InAl2P2As [Cm], (010) surface, 8.0 Å film; HSE06; ionization potential 6.0 eV
Nb2Co3Cu [Ama2], (010) surface, 12.3 Å film; MACE-MPA-0 (machine-learned potential); surface energy 2.2 J/m2
Zr3Rh2PdAl3 [P-62m]; SevenNet-l3i5 (machine-learned potential); shear modulus (Hill average) 23.37 GPa; Young's modulus (Hill average) 66.34 GPa; elastic constant C11 191.6 GPa; elastic constant C12 145.0 GPa; elastic constant C13 125.9 GPa; elastic constant C33 129.3 GPa
ordered Hf₀.₈Ti₀.₂N(110) [No. 87], 5.0 Å film; SevenNet-l3i5 (machine-learned potential); surface energy 2.2 J/m2